Computed values

PBE0-D3(BJ) gives the gas-phase reaction PtF → Pt + F a reactant Pt-F distance to the leaving group of 1.880 angstrom, a total Wiberg-Mayer bond order to the leaving ligand of 0.74, a relaxed bond force constant k_relaxed for the bond that dissociates of 385 N/m, a Σq_Bader over the atoms of the leaving ligand, reactant state of -0.57 e and a bond snapping energy (electronic, unrelaxed fragments) of 340 kJ mol⁻¹.